{"compound": "C7 Hf2 Ta3 V2", "space_group": "R3m, rhombohedral", "method": "PBE", "electronic DOS in a window of about ±0.4 eV centered on the Fermi energy [states/eV per atom]": 0.343}
{"compound": "As1 Ga4 N2 P1", "space_group": "P3m1, trigonal", "system": "uniaxial strain ∥ [0001]: +0.75%", "method": "r2SCAN", "electronic DOS in a window of about ±0.2 eV centered on the Fermi energy [states/eV per atom]": 0.065}